We ran r²SCAN+rVV10 on a Cl atom (bonded to 3 La of the surface) of reacted SiMe3Cl (split into C3H9Si (on O) and Cl (on La)) on hexagonal La$_2$O$_3$ with a bare (0001) surface (coverage 0.83 per nm²) (remark: other products may be lower) and found that its shortest adsorbate–surface Cl–La distance is 2.97 Å, its max. Cl-La bond length (adsorbate-substrate) is 3.43 Å and its vertical distance above the highest heavy atom of the adsorbate-free surface is 1.6 Å.